formula; space group; case; theory; remark; result
zincblende GaAs; -; palladium replacing gallium, charge -1, spin 1, about C3v symmetry, nucleus: As with 4 Ga at 2.45 to 2.47 Å, 6.18 Å from the atom with the most spin, mean of 6 alike; HSE06 hybrid DFT; "the ground state is unsure; sensitive to the k-mesh; the isotropic part lacks core polarization; in a test radical the isotropic part was over 25% off the all-electron value"; "⁷⁵As isotropic hyperfine coupling constant a_iso 20.6 MHz; b(⁷⁵As) (anisotropic hf term, A∥ = a + 2b) 5.83 MHz"
a-Ga-Zn-O (cation ratio Ga:Zn = 2:1); -; O atom (neighbours Ga at 1.87 Å (which has 4 O), Ga at 1.89 Å (4 O), Ga at 1.92 Å (5 O)), non-defective cell, melt-quench realization 6, spectrum broadened by 1 eV, photon energies calibrated using the experimental ZnO peak; LAK with a full core hole on r2SCAN geometries; "not checked against measurements; a learned potential made the glass"; "absolute height of the 1st of 2 peaks in the oxygen K-edge absorption spectrum 1.22 Mb; O K-edge absorption cross section at the 2nd of 2 peaks 0.73 Mb"
reaction Al(N(CH3)2)3* + ZrCl4* → Al(N(CH3)2)3Cl* + ZrCl3* on Al-terminated D023-ZrAl3(110); -; -; harmonic transition-state theory on RPBE//rev-vdW-DF2; -; "lg(kf/s⁻¹) at 200 °C, site-normalised, unit coverages -1.2; lg(kf/s⁻¹) at 300 °C, site-normalised, unit coverages 1.5; lg(kf/s⁻¹) at 400 °C, site-normalised, unit coverages 3.3; log10(k_rev/s⁻¹) at 300 °C, per site at unit coverages 10.8"
gas-phase protolysis RuCp2 + HBr → RuCpBr + CpH; -; -; ωB97X-D3(BJ); -; "ΔS‡ (298 K, 1 bar, singlet path, vs. separated reactants) -125.4 J/(mol K); ZPE correction to the singlet barrier height measured from the isolated reactants 9.1 kJ/mol"
W-N bond-breaking reaction in wet etching of an oxidized tungsten nitride surface (modeled as the cluster WO2(OH)-NHWO2OH) by aqueous HF2⁻; -; explicit solvation by 3 further H2O, 1 mol dm⁻³ etchant, mechanism in which the metal first coordinates the new ligand; r2SCAN-D4/SMD//B3LYP-D4; "this method missed its lab check; the metal has fewer neighbors than in many solids, so may react far more easily than its film; the metal may hold too few waters; ωB97M-V's barriers on metals are below measured ones; forms with a further bridge, which can be much lower, were left out"; "overall free-energy barrier ΔG‡ (25 °C, largest climb from the reactants or any earlier minimum) 24.4 kJ/mol; common logarithm of the transition-state theory (TST) rate per bond per second in 1 molar etchant at 25 °C 8.5"
amorphous SiC:H dielectric whose H atomic fraction is 42% (represented by Si40C44H60); -; reaction Si-H + HBr → Si-Br + H2 of one molecule with one Si-H bond, r(Si–H) = 1.49 Å, one bond selected for low ETS, attacked Si CN = 1 (H) + 3 (C), leaving H CN = 1 (Si); r2SCAN on r2SCAN+rVV10 geometries; "not checked against measurements; the glass is a bond-switching model"; energy of the unreacted molecule adjacent to the bond vs. the isolated molecule and guest-free glass 0.32 eV
C dangling bond back-bonded to three Si atoms near the interface of SiO2 on the polar faces of 4H-SiC (model 4); -; in the 4H-SiC, 0.9 Å away from interface 2 with SiO2, C face (000-1); HSE06 hybrid DFT; "one site in one model; one charge is only metastable; this method failed its lab check"; thermodynamic charge-state transition energy (+1/0) measured from the valence band top of 4H-SiC -0.21 eV
V_O–F complex near the o-Hf0.5Zr0.5O2(100)/a-Al2O3 interface; -; distance from interface 1 into the amorphous Al2O3: 0.0 Å; HSE06 hybrid DFT; "one site in one model; not checked against measurements"; "detachment energy of fluorine as a free atom, with the charge state staying at +1 6.58 eV; detachment energy of fluorine as a free atom, with the charge state staying at 0 5.77 eV; detachment energy of fluorine as a free atom, with the charge state staying at -1 5.80 eV; binding energy (positive if bound) relative to a free F atom (Fermi level at the CBM of orthorhombic Hf0.5Zr0.5O2) 5.80 eV"
antimony interfacial diffusion at the coincidence-lattice interface of Ru(0001) against Ti-terminated TiN(111); -; surface cell ratio 16:13, misorientation 13.9°, ε1 = 0.3% and ε2 = 0.3% in TiN; r2SCAN meta-GGA; "this method missed its lab check; an idealized interface"; "substitutional Sb energy relative to the most stable Sb site there 0.00 eV; energy of the Sb–vacancy pair on the Ru lattice sites above the Sb ground-state configuration there 1.31 eV"
V-doped 2H-MoTe2 (P63/mmc, 12.5% of Mo sites substituted, 1.6×10²¹ cm⁻³); -; undoped r2SCAN+rVV10 cell shape and volume, layered bulk with periodically placed neutral dopants; r2SCAN on r2SCAN+rVV10 geometries; not checked against measurements; SOC-induced change in E_VBM − EF (undoped host, rigid-band approximation, same hole concentration) -0.008 eV
molybdenum silicide (MoSi2); I4/mmm; B at a vacancy trap on the Si sublattice, B adjacent to 5 Si and 5 Mo; r2SCAN+rVV10 on rescaled r2SCAN geometries; not checked against measurements; "ZPE-uncorrected E_bind(B_i–vacancy) with attraction taken as positive 2.92 eV; trapping energy of interstitial boron at the vacancy (positive if trapping is favourable, including r2SCAN zero-point energy) 2.98 eV"
cluster of 5 Co atoms on Si(111) with each top Si atom bonded to one CH3; -; putative global minimum, unreacted with the surface; rev-vdW-DF2; "the same calculation in r2SCAN+rVV10 missed its lab check; may include a change of the surface itself; an atom lies within the surface; the lowest form lies wholly beneath the top layer; a cluster changed between flat and heaped in this method; the flat form isn't level"; "cluster binding energy per atom vs. separated adatoms on the surface (positive = bound) 0.86 eV; energy required to detach a single atom from the cluster onto the bare surface as an isolated adatom 1.46 eV; excess energy per atom relative to the bulk metal 0.70 eV; average binding energy per atom of the supported cluster, free-atom reference (positive = bound) 4.47 eV; energy required to break up into separate 3- and 2-atom clusters on the surface 2.17 eV"
a-In-Ga-O (cation ratio In:Ga = 2:1); -; "O atom (bonded to 3 In; to 3 In and 1 Ga without the defect; 1.91 Å from the defect) at an O vacancy holding one H (charge +1; as H on metal; the missing O was bonded to 2 In and 2 Ga; nearest metals In at 1.9 Å, Ga at 2.0 Å, In at 2.1 Å, Ga at 2.9 Å and Ga at 3.6 Å)"; LAK on r2SCAN geometries; "such values missed their lab check; a learned potential made the glass; includes a lasting rearrangement of the glass; the sign means little, as η is near 1"; C_Q(¹⁷O) -3.91 MHz
monolayer TaOBrI of NbOI2 type, Br-top and I-bottom; -; initialized with a polar distortion and relaxed; DFT-LDA; "not checked against measurements; it has no polar well"; "periodicity along the metal-oxygen chain axis 3.832 Å; halogen-bridged lattice constant 7.123 Å; thickness between the outermost atomic planes 4.36 Å; metal pairing distortion, long minus short metal–metal distance across the halide bridges 1.128 Å; electrostatic potential difference (top vacuum minus bottom vacuum) -0.562 V"
bare Cu(111); -; "reaction Co(C5H5)(CO)* → Co(C5H5)* + CO* (further dissociation; following CoCp(CO)2 → Co(C5H5)(CO)* + CO*; the grafted Co is bonded to three Cu of the surface), 0.88 nm² cell"; rev-vdW-DF2//r2SCAN+rVV10; not checked against measurements; "ΔE_rxn 0.98 eV; ΔEr to the product at the lowest-energy site found 0.78 eV"
monoclinic HfO2; P21/c; Sc on Hf's site next to interstitial H, charge -1, spin 1/2, about C1 symmetry, nucleus: O with 1 H at 0.99 Å, 1 Sc at 2.12 Å and 2 Hf at 2.19 to 2.21 Å, 2.19 Å from the atom with the most spin; HSE06 hybrid DFT; this charge is never the stable one; "¹⁷O A-tensor eigenvalue of smallest magnitude -26.7 MHz; intermediate-magnitude principal value of the ¹⁷O hyperfine tensor -27.2 MHz; ¹⁷O principal hyperfine coupling constant (largest in magnitude) -55.2 MHz; core-polarisation term of the isotropic ¹⁷O HFCC 6.84 MHz"